Simulation summary

MgZn<sub>4</sub>O<sub>5</sub> [I4/mmm, tetragonal] / r2SCAN / mean atomic volume 9.6 Å³/atom
Rb<sub>2</sub>TaSBr<sub>5</sub> [I4mm, tetragonal] / rev-vdW-DF2 / mean atomic volume 31.7 Å³/atom
Sn<sub>2</sub>S<sub>2</sub>SeTe [P3m1, trigonal] / LDA / mean atomic volume 24.3 Å³/atom
MgCd<sub>2</sub>ZnS<sub>4</sub> [Pm, monoclinic] / HSE06 / mean atomic volume 23.3 Å³/atom